{"formula": "cubic BAs", "case": "S_As, defect charge of +1", "xc": "DFT (r2SCAN)", "nearest-neighbor S–B distance (4 B atoms) [Å]": 2.03, "radial force constant kr between S and each of its 4 nearest B neighbours [eV/Å²]": 2.9}